DFT results

DFT (PBE) gives Lu2O3 (Fddd) a magnetic moment per atom of 0.00 μ_B/atom.